Simulation summary

With ωB97X-D3(BJ), we obtain for gaseous allyl (name: allyl radical) a Hirshfeld (stockholder) charge of each CH<sub>2</sub> group of 0.01 e, a Hirshfeld fragment charge q(CH) of -0.03 e, a net spin population on each CH<sub>2</sub> unit in the Hirshfeld (stockholder) scheme of 0.52 and an unpaired spin population on the CH group from Hirshfeld analysis of -0.05.